Task: estimate the HSE06 result for a Mg–Ge defect pair (Mg_In–Ge_In) in cubic diindium trioxide (charge +1, spin 1/2, on the In site with 6 O at a mean 2.18 Å and the In site with 6 O at a mean 2.19 Å, about C1 symmetry, nucleus: In with 6 O at 2.16 to 2.32 Å, 2.32 Å from the atom with the most spin) (remark: a lower, rearranged state exists; the isotropic part lacks core polarization).
Answer: indium-115 isotropic HFC constant -55.5 MHz and ¹¹⁵In anisotropic HF coupling A_aniso (A∥ = A_iso + 2A_aniso) -2.10 MHz